AgPtTi4 [P4/mmm]; EAM (force field) (remark: doubtful: it relaxed to a cell whose proportions differ from the given one's by over 8%); lowest q = 0 optical phonon frequency ν_opt (minus sign if imaginary): 55.32 cm-1
Ga2AgNaTe4 [I-4], -1.5% (001) biaxial strain; DFT (r2SCAN); lowest q = 0 optical phonon frequency ν_opt (minus sign if imaginary): 26.04 cm-1
AuFeF6 [R-3], +1.6% (10-10) biaxial strain; hybrid DFT (HSE06); lowest q = 0 optical phonon frequency ν_opt (minus sign if imaginary): 75.79 cm-1
ordered In0.25Ga0.75Te0.75Se0.25 [P3m1], -0.75% (0001) biaxial strain; rVV10; lowest q = 0 optical phonon frequency ν_opt (minus sign if imaginary): 16.59 cm-1
AlLiSe2 [I-42d]; DFT (r2SCAN); lowest q = 0 optical phonon frequency ν_opt (minus sign if imaginary): 81.73 cm-1; orientationally averaged electronic relative permittivity ε_r,∞: 4.566; polarization-averaged long-wavelength refractive index: 2.137; signed birefringence (n_ε − n_ω): 0.043
ordered GaP0.8Sb0.2 [R3m]; SG4; lowest q = 0 optical phonon frequency ν_opt (minus sign if imaginary): 37.64 cm-1
YLaCd4 [F-43m], in the unit cell of Mg4LaY; DFT (PBEsol); lowest q = 0 optical phonon frequency ν_opt (minus sign if imaginary): 50.40 cm-1
hexagonal Ga2S3 [P61], +2% biaxial strain in the (0001) plane, other dimensions held; DFT (r2SCAN); lowest q = 0 optical phonon frequency ν_opt (minus sign if imaginary): 44.95 cm-1; orientationally averaged electronic relative permittivity ε_r,∞: 5.327; polarization-averaged long-wavelength refractive index: 2.308; signed birefringence (n_ε − n_ω): 0.023; vs experimental value: unstrained Ga2S3 (β, monoclinic, Cc): size of the birefringence = 0.0239 (single crystal); unstrained Ga2S3 (γ, F-43m): electronic permittivity = 5.8 (298 K, infrared reflectivity)
3R-MoS2 [R3m], +2% uniaxial strain along [1-100]; r2SCAN+D3(BJ); lowest q = 0 optical phonon frequency ν_opt (minus sign if imaginary): 285.0 cm-1
GaMgTlCl6 [P312], in the unit cell of TlMgInCl6; DFT (r2SCAN); lowest q = 0 optical phonon frequency ν_opt (minus sign if imaginary): 33.88 cm-1; orientationally averaged electronic relative permittivity ε_r,∞: 2.954; polarization-averaged long-wavelength refractive index: 1.719; signed birefringence (n_ε − n_ω): -0.009
Zn2Pt6N [P4/mmm]; DFT (PBEsol); lowest q = 0 optical phonon frequency ν_opt (minus sign if imaginary): 18.70 cm-1
ordered Hg0.375Zn0.625S0.625Se0.375 [P3m1], ε_biax = +2.4% in the (0001) plane, all other strains zero; DFT (r2SCAN); lowest q = 0 optical phonon frequency ν_opt (minus sign if imaginary): 15.06 cm-1
MoTiSiGe3 [C2]; DFT (PBEsol); lowest q = 0 optical phonon frequency ν_opt (minus sign if imaginary): 115.0 cm-1
Zn2Be3SeTe4 [R3m]; DFT (r2SCAN); lowest q = 0 optical phonon frequency ν_opt (minus sign if imaginary): 38.86 cm-1; orientationally averaged electronic relative permittivity ε_r,∞: 7.005; polarization-averaged long-wavelength refractive index: 2.647
MgZnGa [P63/mmc]; DFT (r2SCAN); lowest q = 0 optical phonon frequency ν_opt (minus sign if imaginary): -44.81 cm-1
Mg5Se3Te2 [Imm2]; DFT (r2SCAN); lowest q = 0 optical phonon frequency ν_opt (minus sign if imaginary): 45.34 cm-1